Simulation summary

| Compound | Symmetry | Case | Method | Hole conductivity effective mass (directional harmonic mean) [m0] |
|---|---|---|---|---|
| CdN₃TaZn | Cm | 1:1 superlattice | r2SCAN | 1.356 |